{"formula": "orthorhombic ordered In0.75Al0.25As0.5Sb0.5", "sg": "Cmm2, #35", "case": "uniaxial [010] strain of +0.5%", "xc": "PBEsol", "mean atomic volume [Å³ per atom]": 29.9}